Calculated properties

Within r²SCAN, cubic FeNiGa [No. 216] is found to have a cell volume per atom of 14.0 Å³/atom. monoclinic Y7BeIr16O48 [No. 8] was studied in a learned potential, on a structure that the potential relaxed and DFT didn't, where its volume after relaxation with a machine-learning interatomic potential instead of DFT equals 12.14 Å³/atom, its energy of formation ΔEf from a machine-learned interatomic potential at the geometry optimized with that potential rather than DFT equals -1.534 eV atom⁻¹ and its energy relative to competing phases from a machine-learning potential, on a geometry optimized with the potential but not with DFT equals 142 meV per atom. triclinic Bi2In3OF13 [No. 2] (start: r²SCAN) was studied in GW (G0W0@r²SCAN), where its theoretical VBM–CBM gap equals 4.33 eV. Within r²SCAN+U, monoclinic Li4ScCr3Si4O16 [No. 3] is found to have a bulk elastic modulus of 175 GPa. orthorhombic Ba3AlO3NHF [No. 62] was studied in r²SCAN+rVV10, where its ρ_calc equals 5.47 g/cm³, its energy relative to competing phases equals 27 meV per atom and its E_coh equals 5.36 eV atom⁻¹. Within PBEsol, the tetragonal BiCu2O4 (110) surface [No. 88] is found to have a surface formation energy of 0.89 J/m². hexagonal Al2Cr2Te5 [No. 194] was studied in r²SCAN+rVV10, where its E_exf equals 15.2 meV/Å². PuNi3-type YIr3 was studied in r²SCAN, where its ρ_calc equals 15.75 g/cm³, its energy relative to competing phases equals 9 meV per atom, its E_coh equals 7.00 eV atom⁻¹ and its density of states at the Fermi level equals 0.93 per eV per atom. Within r²SCAN+rVV10, rhombohedral Sb2(SeO6)(SO4)2 [No. 148] is found to have a cell volume per atom of 11.5 Å³/atom. the tetragonal ThCu2Si2 (112) surface [No. 139] was studied in r²SCAN, where its surface formation energy equals 1.50 J/m². Within HSE06, rhombohedral BiMg2AlO6 [No. 146] is found to have a heat of formation of -2.16 eV atom⁻¹. Within RPBE, the orthorhombic Zr2MoBN2 (010) surface [No. 63] (slab: large) is found to have an Ead of H using RPBE of -0.41 eV.